DFT results

Crystal	Symmetry	Theory	Calculated lowest direct bandgap [eV]
hexagonal Y₂(SeO₃)₃	P6₃/m	r²SCAN	5.30